Calculated properties

| Formula | Symmetry | Theory | E_f [eV/atom] | lab value |
|---|---|---|---|---|
| LiSc₂Hf₄Hg₂B₁₂ | P3̄m1 | r2SCAN | -0.77 | - |
| As₂P₂S₇ | P2₁/c | r²SCAN+rVV10 | -0.23 | - |
| BaIn₂O₄ | Pnma | r2SCAN | -2.17 | - |
| NbV₃C₂ | Imma | r2SCAN | -0.48 | - |
| RbK₂Tl₂In₂I₇ | I4/mmm | r2SCAN | -1.09 | - |
| LuNi₂Al₃ | P6/mmm | r2SCAN | -0.64 | - |
| PdTe3 | P-3m1 | r²SCAN+rVV10 | -0.23 | - |
| Ca₃La₂Ni₆ | R3̄m | r²SCAN+rVV10 | -0.16 | - |
| W24N47Br | P1 | r2SCAN | -0.28 | - |
| ScNb₄Ge₃ | I4/mcm | r2SCAN | -0.52 | - |
| Li₂MgSe₂ | P4₂/nmc | r²SCAN+rVV10 | -1.38 | - |
| Nb4CN3 | P-6m2 | r2SCAN | -1.07 | - |
| Li₃Bi(C₆H₄O₃N)₄·4H₂O | P1 | r²SCAN+D4 | -0.50 | - |
| Rb2Ni9In7 | P-3m1 | r²SCAN+rVV10 | -0.13 | - |
| BaV₂O₆ | C222 | HSE06 | -2.72 | formation enthalpy -2.6279 eV/atom (298 K) |
| HgIn₂SnP₄ | I4̄2m | r²SCAN+rVV10 | -0.18 | - |
| Fe₅Al₂Ge | P4/nmm | r2SCAN | -0.06 | - |
| LuAsO4 | I41/amd | r2SCAN | -2.56 | - |
| LiLa2VO6 | R-3 | HSE06 | -3.01 | - |
| Na₂Yb₂Th₅ | P3̄m1 | r²SCAN+rVV10 | 0.06 | - |
| MgSi₂B₁₂ | Aem2 | r2SCAN | -0.12 | - |
| Ag₃TaO₄ | C2/c | r2SCAN | -1.41 | - |
| CuZr4Sn3Te4 | P-42m | PBEsol | -0.70 | - |
| CsRh₃O₆ | Cmcm | r2SCAN | -1.10 | - |
| Mg₂InVN₄ | I4̄2m | r²SCAN+rVV10 | -0.90 | - |
| MnN | I4/mmm | r2SCAN | -0.40 | - |
| TiCoGa₄Si | P4/mmm | r2SCAN | -0.22 | - |
| SnGe₂Si₂ | C2/m | r²SCAN+rVV10 | 0.07 | - |
| Hf2AuC | Cmcm | r2SCAN | -0.84 | - |
| Na₂₆YNb₇O₃₂ | P1 | r2SCAN | -2.34 | - |
| InTaF₆ | R3̄m | r2SCAN | -3.13 | - |
| Ta₂FeAl₃ | R3̄m | r2SCAN | -0.37 | - |